First-principles data

Within SevenNet-0 (machine-learned potential), ScAlGa6O12 in P1, No. 1 (remark: doubtful: the cell and its end members may not have kept one structure) is found to have an energy relative to the composition-weighted average of ScGa3O6 and AlGa3O6 in their Cm forms of 2.827 meV atom⁻¹.